Calculations on AlInScN3 (#156) (under +3.6% shear between [1-100] and [0001]) with AM05 yield a mean electron mass of 0.45 electron masses. With r2SCAN+D3(BJ)-ATM, we obtain for PAsO4 (#63) a mean electron mass of 0.58 electron masses. Calculations on sodium lanthanum titanate (NaLaTi2O6) (#123) with DFT-PBE yield a mean electron mass of 0.60 electron masses. Calculations on 2H-tungsten diselenide (#194) with GFN1-xTB (tight binding) yield a mean electron mass of 0.56 electron masses. With DFT-PBE, we obtain for ZrHfPb2O6 (#123) (remark: doubtful) a mean electron mass of 0.28 electron masses. Calculations on sodalite-type Al6Cd4O12S with DFT-r2SCAN yield a mean electron mass of 0.39 electron masses. Calculations on InBiS2Te (#44) (2 GPa) with DFT (LDA) (remark: doubtful) yield a mean electron mass of 0.82 electron masses. With DFT-PBEsol, we obtain for GeSnSi4N8 (#1) (ε_[100] = -1.2%, uniaxial) a mean electron mass of 0.35 electron masses. With DFT-PBE, we obtain for ordered Zr0.5Ti0.5O2 (#115) (2.5 GPa) (remark: doubtful) a mean electron mass of 1.03 electron masses. Calculations on Sc2ZnSnO6 (P-6m2) with DFT-PBEsol yield a mean electron mass of 0.46 electron masses. With DFT-PBE, we obtain for Na2MgC2O6 (R-3) (at 7.5 GPa) a mean electron mass of 1.27 electron masses. With DFT-r2SCAN, we obtain for Li6S2ClI (P4/mmm) (remark: doubtful) a mean electron mass of 0.40 electron masses. Calculations on Li2AsPS6 (#8) with PBE+SOC yield a mean electron mass of 2.50 electron masses. Calculations on LuYLa2O6 (#156) (+1% strain along the [0001] axis, no transverse cell relaxation) with AM05 yield a mean electron mass of 1.03 electron masses. Calculations on FeRuSe4 (#10) with DFT (LDA) (remark: doubtful: the gap is so narrow that the bands may be inverted) yield a mean electron mass of 1.27 electron masses. With DFT-PBEsol, we obtain for SnTi2GeO8 (#35) a mean electron mass of 1.40 electron masses. With DFT-PBEsol, we obtain for Sc2AlBN4 (Cm) (remark: doubtful) a mean electron mass of 0.97 electron masses. Calculations on antimony telluride (Sb2Te3) (#62) (ε_[001] = -2.4%, uniaxial) with PBE+D3(BJ) (remark: doubtful: the gap is so narrow that the bands may be inverted) yield a mean electron mass of 0.08 electron masses. With PBE+D3(BJ), we obtain for Mo2W2S7Te (#156) (remark: doubtful) a mean electron mass of 0.69 electron masses. With LAK, we obtain for Pb3SnCs4Br12 (#229) a mean electron mass of 0.24 electron masses. Calculations on ordered PbS0.5Se0.5 (#25) with MS2 yield a mean electron mass of 0.14 electron masses. With GLLB-SC, we obtain for Ga4ScYN6 (#8) (biaxially strained by -1.2% in the (001) plane) a mean electron mass of 0.39 electron masses. In the lab, SiO2 (amorphous) shows an electron mass of 0.5 m_e (film, tunnelling effective mass, thermally grown thin oxide, Fowler-Nordheim tunnelling). With DFT-r2SCAN, we obtain for alpha-quartz silica a mean electron mass of 0.50 electron masses. With DFT-PBEsol, we obtain for sillimanite (Al2SiO5) (ε_[001] = +1%, uniaxial) a mean electron mass of 0.41 electron masses. Calculations on ScAlN2 (R-3m) with DFT-PBE yield a mean electron mass of 0.37 electron masses. Calculations on SnGeSeTe (#6) (under +1.8% shear between [100] and [010]) with GLLB-SC yield a mean electron mass of 0.26 electron masses. With DFT (LDA), we obtain for Al4PAs3 (P-43m) a mean electron mass of 0.30 electron masses. Calculations on cadmium metastannate (CdSnO3) (#12) (under biaxial strain of -3% in the (001) plane, other dimensions fixed) with DFT-r2SCAN yield a mean electron mass of 0.22 electron masses. With DFT-PBEsol, we obtain for titanium orthosilicate (TiSiO4) (#216) (6 GPa) (remark: doubtful) a mean electron mass of 3.28 electron masses. With WC, we obtain for Ga2B3N3P2 (Cm) (at 5 GPa) a mean electron mass of 0.40 electron masses. With mBJ, we obtain for Al2InSbAs2 (#44) a mean electron mass of 0.10 electron masses. Calculations on ordered Ga0.8Al0.2As (#8) with DFT-PBE yield a mean electron mass of 0.03 electron masses.